Simulation summary

rev-vdW-DF2//r2SCAN+rVV10 gives tris(dimethylamino)silane adsorbed on a full inhibitor layer of aniline (bound by aniline → C6H6N* + ½ H2; 5.4 per nm²) on bare Cu(111) (1.48 nm² cell) (remark: not checked against measurements) an adsorption energy of the intact molecule, negative when bound of -0.38 eV. r2SCAN+rVV10 predicts that bis(ethylbenzene)molybdenum adsorbed on clean amorphous HfO2 (1.19 nm² supercell) (remark: crowded by its periodic images; one patch of a glass that a learned potential made) has an adsorption energy of the intact molecule, negative when bound of -1.61 eV. ωB97M-V//r2SCAN+rVV10 predicts that (tert-butyl)phosphine adsorbed on 2×1 reconstruction of the Si0.5Ge0.5 (100) surface terminated with one chlorine per dimerized atom (1.22 nm² supercell) (remark: not checked against measurements; a lower, reacted state exists; one random arrangement of the alloy) has an adsorption energy of the intact molecule, negative when bound of -0.33 eV. rev-vdW-DF2//r2SCAN+rVV10 predicts that MoO2Cl2 adsorbed on a full inhibitor layer of butylphosphonic acid (bound by BuPO3H2 → PC4H10O3* + H*; 2.8 per nm²) on wurtzite CoO(0001) with 5.7 bridging OH per nm² (a model of cobalt's native oxide) (1.40 nm² cell) (remark: not checked against measurements; includes a rearrangement of the surface; this method nearly closes the oxide's gap) has an adsorption energy of the intact molecule, negative when bound of -0.90 eV. rev-vdW-DF2//r2SCAN+rVV10 gives MoCl5 adsorbed on a full inhibitor layer of isopropanol (bound by iPrOH → C3H7O* + ½ H2; 5.0 per nm²), less one molecule per cell, on pristine TiN(100) (1.78 nm² supercell) (remark: not checked against measurements) an adsorption energy of the intact molecule, negative when bound of -2.82 eV. HSE06-D3(BJ)//r2SCAN+rVV10 predicts that HfCl4 adsorbed on a full inhibitor layer of butanethiol (bound by BuSH + OH* → C4H9S* + H2O; 5.8 per nm²) on hydroxylated hexagonal La2O3(0001) (10.0 OH/nm²) (1.20 nm² supercell) (remark: not checked against measurements; the slab has a lower form; the surface has many forms, and lower ones may exist) has an adsorption energy of the intact molecule, negative when bound of -0.42 eV. HSE06-D3(BJ)//r2SCAN+rVV10 predicts that MoO2Cl2 adsorbed on a full inhibitor layer of butylsilane (bound by SiH3(nBu) + H* → SiC4H11* + H2; 2.7 per nm²) on amorphous Al2O3 with 7.2 OH per nm² (1.11 nm² cell) (remark: not checked against measurements; one patch of a glass that a learned potential made; the slab has a lower form) has an adsorption energy of the intact molecule, negative when bound of -0.90 eV. rev-vdW-DF2//r2SCAN+rVV10 gives dimethylbis(methylcyclopentadienyl)hafnium adsorbed on Mo(110) (clean surface) (1.12 nm² supercell) (remark: this method missed its lab check on desorption; the adsorbed molecule has a nearly broken bond) an adsorption energy of the intact molecule, negative when bound of -2.09 eV. rev-vdW-DF2//r2SCAN+rVV10 predicts that bis(ethylcyclopentadienyl)ruthenium adsorbed on a full inhibitor layer of acetic acid (bound by AcOH + OH* → C2H3O2* + H2O; 4.1 per nm²) on amorphous MoO3, OH coverage 4.1 nm⁻² (native MoOx model) (1.46 nm² supercell) (remark: not checked against measurements; a structure isn't fully relaxed; its electronic state is in doubt; one patch of a glass that a learned potential made; the reference layer relaxed to a lower form) has an adsorption energy of the intact molecule, negative when bound of -0.63 eV. HSE06-D3(BJ)//r2SCAN+rVV10 predicts that H2 adsorbed on AlN(0001), with NH2 on three in four of the top Al atoms and NH3 on the rest, carrying the product of N-H* + RuCp2 → N-Ru(C5H5)* + CpH (1.00 nm² supercell) (remark: not checked against measurements; the polar slab has an unscreened field; the reference surface relaxed to a lower form) has an adsorption energy of the intact molecule, negative when bound of -0.09 eV. r2SCAN+rVV10 gives HfCl4 adsorbed on a full inhibitor layer of benzoic acid (bound by PhCOOH → C7H5O2* + ½ H2; 2.0 per nm²) on W(110) (clean surface) (1.48 nm² supercell) (remark: not checked against measurements; the inhibitors move aside, over an unknown barrier) an adsorption energy of the intact molecule, negative when bound of -0.83 eV. r2SCAN+rVV10 predicts that bis(ethylcyclopentadienyl)ruthenium adsorbed on a full inhibitor layer of (dimethylamino)dimethyl(octyl)silane (bound by SiMe2(nOct)(NMe2) → SiC12H28N* + ½ H2; 1.9 per nm²), less one molecule per cell, on bare Ru(0001) (1.57 nm² cell) (remark: not checked against measurements; the reference layer relaxed to a lower form) has an adsorption energy of the intact molecule, negative when bound of -1.25 eV.